## WMoS2O2 (Cmmm, No. 65)
PBEsol results
remark: doubtful: the cell and its end members may not have kept one structure
energy relative to the composition-weighted average of WMoO4 and WMoS4 in their Cmmm forms: 126.5 meV/atom

## WMoS3O (Amm2, No. 38)
r2SCAN results
remark: doubtful: the cell and its end members may not have kept one structure
energy relative to the composition-weighted average of WMoO4 and WMoS4 in their Cmmm forms: 107.8 meV/atom